First-principles data

At the DFT-PBEsol level, Ni2C (No. 189) shows a D(E) averaged from about 0.2 eV below to about 0.2 eV above E_F of 0.391 states/eV per atom.
According to r2SCAN+D3(BJ)-ATM+SOC, Ti3NbC3N (No. 38) has a D(E) averaged from about 0.2 eV below to about 0.2 eV above E_F of 0.317 states/eV per atom.
At the DFT (r2SCAN) level, LaYCu2Si2 (No. 164) shows a D(E) averaged from about 0.2 eV below to about 0.2 eV above E_F of 0.329 states/eV per atom, an unscreened plasma energy averaged over polarisation directions of 2.567 eV, an unscreened plasma energy in the basal plane of 2.904 eV, an intraband plasma frequency ω_p (E ∥ c) of 1.705 eV, an orientation-averaged ρλ product of 34.15 10⁻¹⁶ Ω m² and a (ρλ)_ab of 28.63 10⁻¹⁶ Ω m².
According to vdW-DF-C09, MnCu2Al (No. 225) (cell parameters taken from MnNi2Al) has a D(E) averaged from about 0.2 eV below to about 0.2 eV above E_F of 0.353 states/eV per atom, an average Fermi velocity of 7.017 10⁵ m/s, a spin polarization P close to the Fermi level of -5.48 % and a largest atomic spin magnetic moment of 3.098 μ_B. Experiment gives unstrained MnCu2Al (Heusler, Fm-3m) an ordered moment of 4 μB (for Mn).
According to hybrid DFT (HSE06), NbVN2 (No. 44) (+2.4% uniaxial deformation along [001], cell otherwise fixed) has a D(E) averaged from about 0.2 eV below to about 0.2 eV above E_F of 0.040 states/eV per atom.
At the BEEF-vdW level, AgCu5 (No. 189) shows a D(E) averaged from about 0.2 eV below to about 0.2 eV above E_F of 0.311 states/eV per atom.
According to mBEEF, Ti3Ir2CoAl3 (No. 189) has a D(E) averaged from about 0.2 eV below to about 0.2 eV above E_F of 0.456 states/eV per atom, a spin polarization P close to the Fermi level of 12.76 % and a largest atomic spin magnetic moment of 0.637 μ_B.
According to MS0, BaAuPb3 (No. 107) (cell parameters taken from BaAuIn3) has a D(E) averaged from about 0.2 eV below to about 0.2 eV above E_F of 0.363 states/eV per atom.
According to rSCAN, BaNiGe (No. 129) has a D(E) averaged from about 0.2 eV below to about 0.2 eV above E_F of 0.700 states/eV per atom.
At the r2SCAN+SOC level, PdAuZn (No. 107) ((001) biaxial strain, ε = +2.25%) shows a D(E) averaged from about 0.2 eV below to about 0.2 eV above E_F of 0.317 states/eV per atom and an average Fermi velocity of 8.478 10⁵ m/s.
At the DFT (r2SCAN) level, Au3AgZn2 (No. 123) (cell parameters taken from Au3AgCu2) shows a D(E) averaged from about 0.2 eV below to about 0.2 eV above E_F of 0.278 states/eV per atom.
According to r2SCAN+D3(BJ), ZrTi2Se6 (No. 164) has a D(E) averaged from about 0.2 eV below to about 0.2 eV above E_F of 0.151 states/eV per atom.